Calculated properties

When La2TiCoO6 [Fm-3m] is calculated with r2SCAN, the calculated density is 6.668 g/cm³, the mean nearest-neighbour (NN) spacing is 2.100 angstrom, the length of lattice vector a is 7.823 angstrom and the ⟨d$_{NN}$⟩ (Co site, 6-fold coordination) is 1.985 angstrom.